Crystal & Symmetry & Case & Functional & Result \\
\hline
LaCeTiO5 & P21/m & (001) surface & DFT-r2SCAN & VBM depth below vacuum 2.3 eV \\
BaRhPdInPb & P4/nmm & (113) surface & DFT-r2SCAN & surface formation energy 0.8 J/m^2 \\
(0 0 1)-oriented Gd$_{3}$Si$_{2}$O$_{6}$Cl$_{5}$ surface & C2/m, #12 & - & DFT-r2SCAN & surface formation energy 0.3 J/m^2 \\
(1 0 0)-oriented KNa$_{5}$(C$_{2}$O$_{4}$)$_{3}$ surface & P$\bar{1}$, #2 & - & r2SCAN+rVV10 & surface formation energy 0.4 J/m^2 \\